DFT results

Calculations on the recoil ejection of Si(OH) from the surface of (0001) surface of β-Si3N4 bearing 6.0 OH and 6.0 NH per nm² (single trajectory, recoil energy 22.09 eV, whole Si(OH) group kicked along the outward surface normal, 3 Si–N bonds to the surface, group's Si atom 1.31 Å below the topmost atom, 1.50 nm² cell, 0 K) with r²SCAN molecular dynamics yield a kinetic energy of the Si(OH) along the normal (at 59.42 fs) of 3.43 eV, a kinetic energy of the Si(OH) along the normal (at 72.65 fs) of 2.94 eV and a kinetic energy of the Si(OH) along the normal (at 87.98 fs) of 2.49 eV.